the reaction RuCp(CO)* → Ru(CO)* + (Cp)* on Ru(0001) by optB88-vdW//rev-vdW-DF2 (remark: this method puts whole depositions too far uphill) => reaction energy (each species adsorbed separately) 0.17 eV
silicon-rich hydrogenated amorphous silicon nitride (SiN:H) with 13% H (modelled as Si52N56H16), reaction Si-N + NH3 → Si-NH2 + H-N of one molecule with one Si-N bond, at one 1.75 Å bond picked as typical, with the attacked Si bonded to 4 N, and the leaving N to 3 Si at angles of 118° and 127° to the bond by r2SCAN on r2SCAN+rVV10 geometries (remark: the same calculation in r2SCAN+rVV10 missed its lab check on reaction energies; the glass is a bond-switching model; the attacked bond doesn't fully break) => reaction energy (from the free gas and the empty glass, negative if favourable) 2.00 eV
reaction SiH2SiH2* → 2 SiH2* on Si-terminated tetragonal WSi2(112) by optB88-vdW//rev-vdW-DF2 (remark: not checked against measurements) => reaction energy (each species adsorbed separately) -0.04 eV
(110)-oriented Si with an otherwise H-saturated surface, reaction SiH2CH3* + H* → SiH2* + CH4(g) (elimination from an adsorbed fragment; the group's CH3 leaves with the other site's H) at two bonded surface atoms (Si-SiH2CH3 and Si-H), 1.25 nm² cell by HSE06-D3(BJ)//r2SCAN+rVV10 with a CCSD(T) cluster correction (remark: not checked against measurements; the path's product lies well above the lowest) => reaction energy (to the adsorbed products, before desorption) 2.53 eV
SiClF(ads) → SiF(ads) + Cl(ads) on Si-terminated TaSi2(10-12) by r2SCAN+rVV10//rev-vdW-DF2 (remark: not checked against measurements) => reaction energy (each species adsorbed separately) -0.71 eV
amorphous TiO2 network, reaction Ti-O + HF → Ti-F + H-O of one molecule with one Ti-O bond, at one 1.78 Å bond picked for a low transition state, with the attacked Ti bonded to 5 O, and the leaving O to 2 Ti at an angle of 131° to the bond by rev-vdW-DF2 on r2SCAN+rVV10 geometries (remark: the same calculation in r2SCAN+rVV10 missed its lab check on reaction energies; a learned potential made the glass; other bonds change too; the search is unsure in glasses with a metal; the attacked bond doesn't fully break; the energy may include a settling of the glass) => reaction energy (from the free gas and the empty glass, negative if favourable) -0.57 eV
CH2CHCHCH2* → CH2CHCCH2* + H* on Rh(111) by optB88-vdW//rev-vdW-DF2 (remark: not checked against measurements) => reaction energy (each species adsorbed separately) 0.06 eV
dissociation of adsorbed SiIN(C(CH3)(NCH(CH3)2))(CH(CH3)2) into adsorbed iPr-amd and adsorbed SiI on Ni/Si-terminated NiSi(111), iPr-amd: N,N'-diisopropylacetamidinate by rev-vdW-DF2 (remark: not checked against measurements; the surface itself rearranges) => reaction energy (each species adsorbed separately) -0.85 eV
amorphous SiO2 with 4.1 OH per nm², reaction O-H* + HfI4 → O-HfI3* + HI at a full inhibitor layer of acetic acid (bound by AcOH + OH* → C2H3O2* + H2O; 3.4 per nm²), 1.45 nm² cell by HSE06-D3(BJ)//r2SCAN+rVV10 (remark: not checked against measurements; one patch of a glass that a learned potential made; the slab has a lower form) => reaction energy (from the separated reactants to the adsorbed products) -1.22 eV, reaction energy (from the separated reactants to the separated products) -0.66 eV
amorphous SiCN:H dielectric whose H atomic fraction is 39% (represented by Si36N22C28H54), reaction Si-C + CH3OH → Si-OCH3 + H-C of one molecule with one Si-C bond, at one 1.89 Å bond picked as typical, with the attacked Si bonded to 3 N and 1 C, and the leaving C to 2 H and 2 Si at angles of 107°, 110° and 115° to the bond by rev-vdW-DF2 on r2SCAN+rVV10 geometries (remark: the same calculation in r2SCAN+rVV10 missed its lab check on reaction energies; the glass is a bond-switching model) => reaction energy (from the free gas and the empty glass, negative if favourable) 0.40 eV
elementary step CH3CCH* → CH3CC* + H* at the Al/Co-terminated (110) surface of CoAl by RPBE//rev-vdW-DF2 (remark: not checked against measurements) => reaction energy (each species adsorbed separately) 0.07 eV
dissociation of C2H6* into C2H5* and H* on Si-terminated hexagonal MoSi2(10-11) by rev-vdW-DF2 (remark: not checked against measurements) => reaction energy (each species adsorbed separately) -0.31 eV